Calculated properties

ωB97X-D3(BJ) predicts that the product adduct of the vapor-phase abstraction step MoCl4 + SiH3 → MoCl3 + SiH3Cl (spin-3/2 state) has a molybdenum–chlorine distance for the bond that the reaction cleaves of 2.94 Å, a molybdenum-chlorine bond order from Mayer analysis for the bond that the reaction breaks of 0.20, a r(Si–Cl) for the bond made in the reaction of 2.08 Å and a Si-Cl Mayer bond order (bond formed by the reaction) of 1.01.
transition-state theory on rev-vdW-DF2//r2SCAN+rVV10 gives hexamethyldisilazane adsorbed on methylated amorphous SiO2 with 2.8 × 10¹⁴ Si-CH3/cm² and 1.4 × 10¹⁴ OH/cm² (SiOCH model) (1.45 nm² supercell) (remark: not checked against measurements; one patch of a glass that a learned potential made; the slab may have a lower form) an activation energy of non-dissociative desorption at 250 °C (Arrhenius) of 0.85 eV, a log10 of the rate coefficient for molecular desorption in s⁻¹ at 150 °C of 8.6, a log10 of the rate coefficient for molecular desorption in s⁻¹ at 250 °C of 10.6, a log10 of the rate coefficient for molecular desorption in s⁻¹ at 350 °C of 11.9 and a log10 of the rate coefficient for molecular desorption in s⁻¹ at 450 °C of 12.8.
transition-state theory on rev-vdW-DF2//r2SCAN+rVV10 predicts that the reaction Hf(NMe2)4 → C8H23HfN4* + H* (by C-H scission; Hf(NMe2)4 = tetrakis(dimethylamido)hafnium) at a full inhibitor layer of acetic acid (bound by AcOH → C2H3O* + O* + ½ H2; 3.9 per nm²), less one molecule per cell, on bare Mo(110) slab (in-plane cell area 1.54 nm², pressure of the gas 10 Pa) (remark: not checked against measurements; an unconfirmed saddle; assumes that the H is carried off; with estimated vibrations) has a log10(r_net / s⁻¹) per site at 150 °C, competing reactions neglected of 4.1, a log10(r_net / s⁻¹) per site at 250 °C, competing reactions neglected of 4.0 and a log10(r_net / s⁻¹) per site at 350 °C, competing reactions neglected of 3.0.
optB88-vdW//r2SCAN+rVV10 gives the reaction Hf(OtBu)4 → Hf(OtBu)3* + OtBu* (Hf(OtBu)4 = tetrakis(tert-butoxo)hafnium) at a full inhibitor layer of pyridine (bound by pyridine → C5H4N* + ½ H2; 4.7 per nm²) on bare Cu(111) (1.48 nm² cell) (remark: not checked against measurements; a surface atom is drawn up, over an unknown barrier; from a constrained structure, not a true saddle) a transition-state energy referenced to the reactants at infinite separation of 2.79 eV, a surface reaction barrier starting from the adsorbed state of 3.96 eV and an increase in TS energy caused by the inhibitor, relative to the uninhibited surface, each at its best site of 3.55 eV.